Computed values

reaction AlH(N(CH3)3)* → AlH* + N(CH3)3* on Al/Cu-terminated η2-CuAl(001) (axes b < c < a) by harmonic transition-state theory on optB88-vdW//rev-vdW-DF2 (remark: the same calculation in rev-vdW-DF2 missed its lab check on barriers) => decadic logarithm of the forward rate coefficient in s⁻¹ at 200 °C 6.6, decadic logarithm of the forward rate coefficient in s⁻¹ at 300 °C 7.8, decadic logarithm of the forward rate coefficient in s⁻¹ at 400 °C 8.6, log10 of the backward rate constant in site⁻¹ s⁻¹ at 300 °C and unit coverages 6.4
gaseous ReO2(NMe2), name: (dimethylamido)dioxorhenium by binary-encounter-Bethe (BEB) theory on G0W0 levels//ωB97X-D3(BJ) (remark: not checked against measurements) => total electron ionization cross section at 10 eV 0.301 Å², total electron ionization cross section at 12 eV 0.845 Å², total electron ionization cross section at 15 eV 2.29 Å², total electron ionization cross section at 20 eV 5.64 Å², total electron ionization cross section at 30 eV 10.6 Å², total electron ionization cross section at 50 eV 15.0 Å²